formula; symmetry; theory; elastic tensor component C11 [GPa]; elastic tensor component C12 [GPa]; elastic tensor component C13 [GPa]; elastic tensor component C22 [GPa]; elastic tensor component C23 [GPa]; elastic tensor component C33 [GPa]
monoclinic Ga5Pd2La4; No. 10; DFT (r2SCAN); 93.7; 54.2; 49.8; 70.2; 55.1; 99.0